bare Mo(110), ordered monolayer of the thiol C18H38S (R-SH → RS* + ½ H2, R = octadecyl), 4.77 molecules per nm², 1 per cell / rev-vdW-DF2 (remark: this kind of calculation missed its lab check; such changes were mostly too negative) / change in work function on coating: -1.94 eV
amorphous Si3N4 with 4.3 F and 4.3 NH per nm², etch step (*N)2SiF2 + HF(g) + NH3(g) → (*N)SiF3 + *NH + NH3(g) (HF breaking the Si-N back bond, with NH3 as the proton's relay; once the site has reacted with 1 HF), at the Si that starts bonded to F at 1.58, F at 1.58, N at 1.72 and N at 1.74 Å, whose 1.72 Å bond breaks, 1.16 nm² cell / transition-state theory on HSE06-D3(BJ)//r2SCAN+rVV10 (remark: r2SCAN+rVV10 missed its lab check on barriers; a higher saddle may lie on the way; a lower adsorbed state, with the proton already passed, may exist; its edge-sharing tetrahedra may be unusually reactive; one patch of a glass that a learned potential made; one site of one small amorphous model; the surface is metastable, as it has a lower form) / log10 of the rate constant of crossing the barrier in s⁻¹ (from the adsorbed state, 25 °C): -1.9 / log10 of the rate constant of crossing the barrier in s⁻¹ (from the adsorbed state, 250 °C): 4.1 / log10 of the rate constant of crossing the barrier in s⁻¹ (from the adsorbed state, 600 °C): 7.3
indium zinc oxide (amorphous, 1 In per 1 Zn), O atom (bonded to 3 In and 1 Zn; 3.13 Å from the defect) (the lower in coupling of 2 such) at an O vacancy (charge 0; the missing O was bonded to 2 In and 3 Zn; nearest metals Zn at 1.7 Å, In at 2.0 Å, Zn at 2.2 Å, Zn at 2.6 Å and In at 2.6 Å) / DFT (r2SCAN) (remark: such values missed their lab check; a learned potential made the glass) / quadrupole coupling C_Q of ¹⁷O: -1.88 MHz / field-gradient asymmetry η: 0.18
reaction OH* → H* + O* on Ni/Si-terminated NiSi(010) (axes b < a < c) / rev-vdW-DF2 / O-H distance in the transition state (breaking bond): 1.37 Å / magnitude of the transition state's imaginary frequency (rigid slab): 1322 cm-1 / net Bader charge on the adsorbate in the transition state: -1.25 e / zero-point correction to the forward barrier: -0.18 eV